DFT results

r²SCAN run on SrFePu2N4 (Cmcm, orthorhombic) finished: N(E_F) including spin-orbit coupling = 0.40 per eV per atom